[PBEsol] CoRu (Cm, no. 8), -1.5% uniaxial strain parallel to [001]: density of states within about 0.2 eV of the Fermi level = 1.275 states/eV per atom, spin polarisation near the Fermi level = 0.80 %, largest spin moment on one atom = 0.603 μB, energy relative to the unstrained cell = 4.225 meV/atom, uniaxial stress, positive in tension = -7.540 GPa
[PBEsol] Sc2MgTl (Fm-3m), on the lattice of Li2MgTl: density of states within about 0.2 eV of the Fermi level = 0.947 states/eV per atom, mean Fermi velocity = 1.705 10⁵ m/s
[LDA] platinum disulphide (P63/mmc, no. 194): density of states within about 0.2 eV of the Fermi level = 0.585 states/eV per atom
[r2SCAN] TaNb2N3 (P-6m2), -3% biaxial strain in the (0001) plane: density of states within about 0.2 eV of the Fermi level = 0.056 states/eV per atom, energy relative to the unstrained cell = 52.18 meV/atom, mean in-plane stress, positive in tension = -26.65 GPa
[PBEsol+SOC] TaNbRu2 (P4/mmm), +2.25% biaxial strain in the (001) plane: density of states within about 0.2 eV of the Fermi level = 0.991 states/eV per atom
[PBE] NbFeTe3 (P21/m, no. 11), spins antiparallel between neighbouring (010) planes: density of states within about 0.2 eV of the Fermi level = 0.500 states/eV per atom, largest spin moment on one atom = 2.326 μB
[r2SCAN] Ni3PtSi4 (Pm, no. 6): density of states within about 0.2 eV of the Fermi level = 0.286 states/eV per atom
[r2SCAN+D4] tricesium arsenide (P63/mmc, no. 194) (remark: doubtful): density of states within about 0.2 eV of the Fermi level = 0.164 states/eV per atom